DFT results

compound & symmetry & functional & remark & result \\
\hline
CoMnTe$_2$ & P$\bar{3}$m1 & RPBE & without LO-TO splitting & highest phonon wavenumber at q = 0 (without LO–TO splitting) 158 1/cm \\
MoW$_2$Si$_6$ & C2/m & DFT (PBEsol) & - & V/N 13 Å3/atom \\